Na5Co3O8 (space group C2/m) / r2SCAN meta-GGA / current spin polarization along the optimal direction: 0.0 % / maximum altermagnetic spin splitting: 0.00 eV / mean altermagnetic spin-splitting energy ⟨ΔE⟩: 0.000 eV